First-principles data

| Crystal | System | Method | Remark | Result |
|---|---|---|---|---|
| bare TiSi2 (001) substrate (C54 phase) | W atom (in Cl3W; bonded to 3 Cl, and to 2 Si and 2 Ti of the surface) of reacted WCl6 (split into Cl3W (on Si and Ti) and 3 × Cl (on Ti)), coverage 0.64 per nm² | PBEsol ΔSCF on r²SCAN+rVV10 geometries | its lab check passed, but had no case like this; the thin slab distorts; the surface is metastable, as it has a lower form; its calibration, in a metal, may not carry over; other products may be lower; less sure for a transition metal in a compound | core-level W 4f7/2 binding energy (from the Fermi level, calibrated to one measured line) 31.38 eV |
| W(110) with one threefold-site O atom per two top-layer W atoms (2×1 periodicity) | surface W atom (bonded to H, O and 10 W; 1.2 Å below the adsorbate-free surface's top heavy atom) beside reacted EtSH (split into C2H5S (on W) and H (on W)), coverage 0.88 per nm² | r²SCAN ΔSCF on r²SCAN+rVV10 geometries | its lab check passed, but had no case like this; other products may be lower | core-level W 4f7/2 binding energy (from the Fermi level, calibrated to one measured line) 31.57 eV; core-level W 4f7/2 binding-energy shift (relative to the substrate's own line) 0.18 eV; initial-state part of the W 4f7/2 shift (relative to the substrate's own line) 0.31 eV; final-state (screening) part of the W 4f7/2 shift (relative to the substrate's own line) -0.13 eV |
| W(110)/a-Al2O3/W(110) MIM structure with 6.2 added oxygen atoms per nm² | W atom (bonded to 2 O at 2.02 to 2.10 Å and 7 W at 2.67 to 3.20 Å; bonded to the added O; in the electrode's outer plane) at interstitial O (1.3 Å outside the electrode's outer plane) in a stack | PBEsol ΔSCF on r²SCAN geometries | atoms' shifts narrowly missed their lab check; one small model of the interface; the stack has a lower, rebuilt form | core-level W 4f7/2 binding energy (from the Fermi level, calibrated to one measured line) 31.50 eV; core-level W 4f binding-energy shift (relative to the mean line inside the electrode without the defect) 0.34 eV; initial-state part of the W 4f shift (relative to the mean line inside the electrode without the defect) 0.41 eV; final-state (screening) part of the W 4f shift (relative to the mean line inside the electrode without the defect) -0.07 eV |
| bare m-HfO2(001) surface | W atom (bonded to 6 F, and to O of the surface) of intact adsorbed WF6, coverage 0.95 per nm² | PBEsol ΔSCF on r²SCAN+rVV10 geometries | its lab check passed, but had no case like this; the surface is metastable, as it has a lower form; its calibration, in a metal, may not carry over; at best metastable, as a reacted form is lower; a bond of the surface opens; less sure, as electrons probably drifted into a level that the hole pulls down; functionals disagree widely; less sure for a transition metal in a compound | core-level W 4f7/2 binding energy (from the vacuum level of the adsorbate-free surface, calibrated to one measured line) 42.71 eV |
| hydroxyl-covered (0001) face of alpha-Al2O3 bearing 15.3 bridged OH groups per square nanometre | W atom (in Cl4W; bonded to 4 Cl, and to O of the surface) of the adsorbed product of the step O-H* + WCl5 → O-WCl4* + HCl, coverage 0.73 per nm² | PBEsol ΔSCF on r²SCAN+rVV10 geometries | its lab check passed, but had no case like this; its calibration, in a metal, may not carry over; the product may have lower forms; less sure, as electrons probably drifted into a level that the hole pulls down; about the mean of a spin-split line; less sure for a transition metal in a compound | core-level W 4f7/2 binding energy (from the vacuum level of the adsorbate-free surface, calibrated to one measured line) 38.77 eV |
| bare TiN (100) substrate | W atom (bonded to O and 4 Cl, and to N of the surface) of intact adsorbed WOCl4, coverage 0.86 per nm² | RPBE ΔSCF on r²SCAN+rVV10 geometries | its lab check passed, but had no case like this; its calibration, in a metal, may not carry over; less sure for a transition metal in a compound | core-level W 4f7/2 binding energy (from the Fermi level, calibrated to one measured line) 32.90 eV |
| bare m-ZrO2(-111) surface | W atom (in Cl5W; bonded to 5 Cl, and to O of the surface) of reacted WCl6 (split into Cl5W (on O and Zr) and Cl (on Zr)), coverage 0.75 per nm² | PBEsol ΔSCF on r²SCAN+rVV10 geometries | its lab check passed, but had no case like this; its calibration, in a metal, may not carry over; other products may be lower; less sure, as electrons probably drifted into a level that the hole pulls down; functionals disagree widely; less sure for a transition metal in a compound | core-level W 4f7/2 binding energy (from the vacuum level of the adsorbate-free surface, calibrated to one measured line) 40.73 eV |